First-principles data

According to ωB97X-D3(BJ), gaseous BMe3(NCMe)⁺ (doublet, cation of: (acetonitrile)trimethylboron) has a maximum Hirshfeld spin population on a single CH3 ligand of 0.66 and a Hirshfeld spin population on the acetonitrile ligand of 0.04. At the DD-r2SCAN level, a substitutional Pb impurity at the Mg site (Pb_Mg) in magnesium monoxide (MgO) (lowest-energy configuration for each charge state) (remark: the supercell may bias an open shell's anisotropy; not checked against measurements) shows a strain derivative of the defect formation energy, dE_f/dε, for biaxial tension in the (001) plane, q = +1, E_F at the VBM of -240 meV/% and a strain derivative of the defect formation energy under uniaxial tension along [110], charge state +1, Fermi level at the VBM of -113 meV/%. According to B2GP-PLYP-D3(BJ)//ωB97X-D3(BJ), the gas-phase EI fragmentation GaBr2 + e⁻ → [GaBr]⁺ + Br + 2e⁻ (remark: not checked against measurements) has a thermochemical threshold at 0 K of 11.10 eV. According to ωB97M-V//r2SCAN+rVV10, SiMe3(NMe2) adsorbed on hydroxylated rutile SnO2(110), with 4.7 terminal OH and 4.7 bridging OH per nm² (0.78 intact molecules per nm²) (remark: not checked against measurements; depends on the slab's thickness) has an electronic adsorption energy ΔE_ads, exothermic negative of -0.77 eV. At the r2SCAN+rVV10 level, a Si dangling bond (backed by two Ge and one O) near the interface of HfO2/SiO2 on Si0.75Ge0.25(001) strained to Si (0.4 Å into the Si0.75Ge0.25 from interface 4, the lower (001) face of Si0.75Ge0.25 against SiO2, total charge 0, reaction: among the atoms of Si-Cl + H2O, a step that breaks Si-Cl and forms Si-O, Hf-Cl and Cl-H) (remark: one path at one site in one model; the reactants have a lower arrangement; not checked against measurements) shows an energy of the initial state with respect to a lone neutral passivated site and a free H2O molecule of -0.02 eV. According to r2SCAN on HSE06 geometries, the vacancy–vacancy complex (Vac_N–Vac_Ga) in gallium mononitride (GaN) (charge +3, spin 3/2, about Cs symmetry, nucleus: Ga with 4 N at 1.93 to 1.95 Å, 1.93 Å from the atom with the most spin, mean of 2 alike) (remark: a state with opposed spins is lower; the ground state is unsure; the isotropic part lacks core polarization; in a test radical the isotropic part was over 25% off the all-electron value) has a gallium-69 contact hyperfine constant of -39.3 MHz and a dipolar hyperfine coupling T(⁶⁹Ga) (A∥ = A_iso + 2T) of -0.42 MHz. According to HSE06 on r2SCAN geometries, β-Ga2O3 (C2/m) with B on 4.17% of the Ga sites (1.6×10²¹ cm⁻³) (periodic array of neutral dopants, site beside 4 O, at the undoped r2SCAN lattice, site symmetry m, no spin-orbit coupling) (remark: not checked against measurements; another form is close in energy, and other methods may prefer it) has a computed in-gap impurity band centroid above the valence band edge of 0.14 eV, a computed E_min − E_VBM for the impurity band in the gap of 0.06 eV, a computed top of the impurity band in the band gap, measured from the valence band maximum of 0.17 eV, a fractional occupation of the impurity band in the band gap of 100 %, a B-projected weight of the in-gap impurity band of 0.0 % and a contribution of the atoms neighboring B to the in-gap impurity band of 56 %. At the CCSD(T)//ωB97X-D3(BJ) level, the gas-phase DEA reaction AlBr3(CO) + e⁻ → AlBr2(CO) + Br⁻ (remark: not checked against measurements) shows a thermochemical threshold at 0 K of 1.12 eV. At the r2SCAN+rVV10 level, wurtzite Al0.67Sc0.33N with Lu on 2.08% of the cation sites (stress-free, one quasi-random Al31Sc16LuN48 cell, lowest unconstrained path found for polarization reversal in 48 formula units) shows a transition-state volume per cation of 23.49 Å³, an axial ratio c/a at the transition state of 1.512 and a computed band gap (at the transition state) of 3.08 eV. At the r2SCAN+rVV10 level, the reaction SiH3CH3(g) → SiH2CH3* + H* (dissociative adsorption) at two bonded surface atoms (bare Ge and bare Ge) on otherwise hydrogen-covered germanium (110) surface (cell cross-section 1.36 nm² parallel to the surface) (remark: not checked against measurements) shows an adsorption energy prior to reaction, negative for binding of -0.41 eV and a reaction energy ΔE, separated reactants → product of -1.67 eV. According to PBE0-D3(BJ)/SMD//B3LYP-D4 with no outer waters, [Ca(H2O)9]²⁺ + H2PO4⁻ = [Ca(H2PO4)(H2O)7]⁺ + 2 H2O (aqueous) (ligand, in any protonation state: phosphate) (remark: the same calculation in ωB97M-V/SMD missed its lab check; the method's mean absolute error on like measurements is 8.8 log units) has a log K for binding at 25 °C of 6.8. According to LDA on r2SCAN+rVV10 geometries, a (111)-cut slab of cubic HfO2 (P-43m) with 5 cationic layers and vacuum on both sides (clean slab with symmetry constraints) (remark: not checked against measurements; keeps its phase only while its symmetry is held) has a specific surface energy (mean of both faces) of 1.42 J/m^2, a ΔE vs. bulk monoclinic (P21/c) of 522.0 meV per cation and a vacuum-level difference ΔE_vac between the two sides (absolute value) of 0.05 eV. According to PBE0-D3(BJ)//ωB97X-D3(BJ), the gas-phase dissociative electron attachment e⁻ + Rh(allyl)(CO) → Rh(CO) + allyl⁻ (remark: not checked against measurements) has a thermochemical threshold at 0 K of 2.41 eV. According to non-spin-polarized r2SCAN+rVV10//rev-vdW-DF2, the reaction Ru(cyclo[CCHCHCHCH])* → Ru* + cyclo[CCHCHCHCH]* on Ru(0001) (remark: the same calculation in rev-vdW-DF2 missed its lab check; these minima needn't be the lowest) has a forward activation energy from the local minimum immediately preceding the transition state of 0.894 eV and a reverse activation energy relative to the adjacent product-side local minimum of 0.205 eV. According to r2SCAN, an O atom (bonded to 1 In and 2 Ga; to 1 In, 2 Ga and 1 Zn without the defect; 2.82 Å from the defect) at an O vacancy holding two H (charge 0; as two H on metals; the missing O was bonded to 1 In, 1 Ga and 2 Zn; nearest metals Ga at 1.9 Å, Zn at 2.1 Å, Zn at 3.1 Å, In at 3.3 Å and In at 3.4 Å) in amorphous InGaZnO4 (cooled at 270 K/ps) (remark: not checked against measurements; a learned potential made the glass; includes a lasting rearrangement of the glass; with the core hole its sign may differ) has an O 1s binding energy shift in the initial-state approximation, relative to the O mean in the pristine film of -0.26 eV and an initial-state O 1s core-level shift (CLS) from the same atom's binding energy in the pristine structure of -0.59 eV. At the r2SCAN+rVV10 level, the reaction Ge2H6(g) → GeH3* + GeH3* (dissociative adsorption; GeH3 goes to the Ge atom and GeH3 to the Si atom) at the two atoms of one dimer (bare Si and bare Ge) on Si0.75Ge0.25(001)-(2×1) with H background coverage around the reaction site, fully strained to Si (−1.0%) (cell cross-section 2.36 nm² parallel to the surface) (remark: this method missed its lab check on barriers; one random arrangement of the alloy) shows an activation barrier relative to the adsorbed state of 0.81 eV, an apparent activation energy (TS relative to the separated reactants) of 0.22 eV and a maximum uphill energy along the reaction pathway, from any state to any later one of 0.81 eV. At the CCSD(T)//ωB97X-D3(BJ) level, the gas-phase dissociation TiCl3Br → TiCl3 + Br (remark: not checked against measurements; some of this molecule's thresholds have a large triples correction) shows a BDE(0 K) of 3.30 eV. According to PBEsol (partly with r2SCAN force constants) + T-matrix and Boltzmann transport, a substitutional Sn impurity at the Si site (Sn_Si) in zinc blende GeSi (ordered model, charge q = 0, n_def = 1×10²⁰ cm⁻³) (remark: the same calculation in r2SCAN missed its lab check; the real, disordered material conducts heat much less well) has a loss of lattice thermal conductivity (LTC) at room temperature of 55 % and an added lattice thermal resistivity Δ(1/κ_L) at room temperature of 11 m K/kW. At the LDA level, tetragonal (P42/nmc) Hf0.5Zr0.5O2 with Sn on 18.8% of the cation sites (stress-free, one quasi-random Hf13Zr13Sn6O64 cell) (remark: not checked against measurements) shows a mean high-frequency relative permittivity of 5.30. According to r2SCAN, the fcc Ir(111) / 6 atomic planes of Ta-terminated anti-CdI2-type Ta2N(0001) / fcc Ir(111) junction (stack listed bottom to top, 9:7:9 surface unit cells, maximum strain 0.2%, twist between close-packed rows of successive crystals 19° then 19°, leads aligned) (remark: an idealized interface) has an interlayer spacing between the Ta2N and the upper Ir of 2.24 Å, a min. N-Ir interatomic distance, Ta2N/Ir (top interface) of 3.59 Å and a min. Ta-Ir interatomic distance, Ta2N/Ir (top interface) of 2.46 Å. According to PBEsol (partly with r2SCAN force constants) + T-matrix and Boltzmann transport, interstitial Fe in zinc-blende GaAs (space group F-43m) (neutral, 2 unpaired electrons) (remark: the same calculation in r2SCAN missed its lab check; leaves out scattering by the defect's spin or reorientation) has a defect concentration giving Δκ_L/κ_L,0 = −10% at room temperature of 1e+19 cm^-3 and a defect concentration giving Δκ_L/κ_L,0 = −50% at room temperature of 2e+20 cm^-3. At the rev-vdW-DF2 level, the reaction CHCHCHCHCH* + O* → CHCHCHCHC* + OH* on the Ir(111) surface (remark: not checked against measurements) shows a surface reaction energy ΔE, each adsorbate in its own cell of -0.01 eV. At the B2GP-PLYP-D3(BJ)//ωB97X-D3(BJ) level, the gas-phase dissociative ionization e⁻ + GaF3(thf) → GaF2(thf)⁺ + F + 2 e⁻ (thf: tetrahydrofuran) (remark: not checked against measurements) shows a thermochemical threshold at 0 K of 12.33 eV. According to ωB97M-V/SMD//B3LYP-D4, the aqueous cleavage of the Si-Cl bond of SiH3-Cl by HF (3 further explicit waters, etchant at 1 mol/L, associative path) (remark: this method missed its lab check; no saddle was found, so a constrained structure stands in for it) has an electronic energy of the second saddle point (Si-Cl breaking) relative to the separated-reactant asymptote of -2.3 kJ mol⁻¹. According to TASK, OsAl (space group Pm-3m) (remark: not checked against measurements) has a product of bulk resistivity and electron mean free path, ρ₀λ, for constant mean free path of 5.58 ×10⁻¹⁶ Ω m². According to transition-state theory on r2SCAN+rVV10, the etch step (*N)3Si(NH2) + HF(g) + NH3(g) → (*N)3SiF + NH3(g) + NH3(g) (HF replacing NH2, with NH3 as the proton's relay) on β-Si3N4(10-10) with surface group densities of 4.5 nm⁻² for NH2 and 4.5 nm⁻² for NH (computational cell spanning 1.32 nm² in the surface plane) (remark: this method missed its lab check on barriers) has a log10 of the rate constant of crossing the barrier in s⁻¹ (from an intermediate, 25 °C) of 0.2, a log10 of the rate constant of crossing the barrier in s⁻¹ (from an intermediate, 250 °C) of 6.2 and a log10 of the rate constant of crossing the barrier in s⁻¹ (from an intermediate, 600 °C) of 9.5. At the DD-r2SCAN level, a substitutional P impurity at the O site (P_O) in alpha-quartz silicon(IV) oxide (space group P3221) (spin magnetic moments of 1 and 2 μB in charge states +2 and +1, respectively, metastable in charge state +2) (remark: it has rearranged away from the named sites; the spin is unsure) shows an ε(1+/2+) − E_v of 3.10 eV and an E_c − ε(1+/2+) of 7.48 eV. At the r2SCAN level, an In atom (bonded to 5 O at 2.07 to 2.31 Å) in non-crystalline In–Ga–Zn oxide with [In]:[Ga]:[Zn] = 2:1:1 (sample 1, generated by quenching, no defect introduced) (remark: such values missed their lab check, which had only other elements; a learned potential made the glass) shows a C_Q (e²qQ/h) of ¹¹⁵In of -250 MHz and a quadrupole asymmetry parameter η of 0.45. At the r2SCAN level, Pt migration by the vacancy mechanism in RuAl (space group Pm-3m) (on Ru's site, paired with a vacancy of Ru) (remark: not checked against measurements; activation energies built on it missed their lab check) shows a migration barrier in all three dimensions of 2.32 eV and an E_saddle,max (solute hops) − E_min (solute–vacancy pair) of 2.32 eV. According to harmonic transition-state theory on r2SCAN+rVV10//rev-vdW-DF2, the reaction Rh(acac)* + O* → Rh(CH3C(O)CHC(CH2)O)* + OH* on Rh(111) (acac: acetylacetonate) (remark: the same calculation in rev-vdW-DF2 missed its lab check on barriers; the barrier may be too low, as DFT didn't follow the whole path; the slab's lower magnetic state isn't used) has a log10 of the forward rate constant in site⁻¹ s⁻¹ at 200 °C and unit coverages of 2.1, a log10 of the forward rate constant in site⁻¹ s⁻¹ at 300 °C and unit coverages of 3.8, a log10 of the forward rate constant in site⁻¹ s⁻¹ at 400 °C and unit coverages of 5.0 and a log10 of the backward rate constant in site⁻¹ s⁻¹ at 300 °C and unit coverages of 0.5. At the PBEsol level, the band of the O-H stretch of weakly hydrogen-bonded OH bonded to two Al (one mode per cell) at the reacting site before the step O-HfCl3* + H2O → O-HfCl2(OH)* + HCl (earlier: HfCl4 binds at O-H and loses Cl as HCl) on hydroxylated α-Al2O3(0001) with a bridging OH density of 15.3 nm⁻² (cell covering 1.4 square nanometres) (remark: not checked against measurements; rough, from few k-points) shows an infrared intensity per cell, sum of the two in-plane polarizations of 120 km/mol. At the harmonic transition-state theory on RPBE//rev-vdW-DF2 level, the reaction MoCp(CO)2(NO)* → MoCp(CO)(NO)* + CO* on Mo(321) (remark: the barrier may be too low, as DFT didn't follow the whole path; it probably has a faster way to split) shows a log₁₀ of the forward rate constant k_f (s⁻¹) at 200 °C of 8.2, a log₁₀ of the forward rate constant k_f (s⁻¹) at 300 °C of 9.1, a log₁₀ of the forward rate constant k_f (s⁻¹) at 400 °C of 9.7, a log10 of the backward rate constant in site⁻¹ s⁻¹ at 300 °C and unit coverages of 5.2 and a base-10 logarithm of the reactive sticking coefficient at 300 °C of 0.0.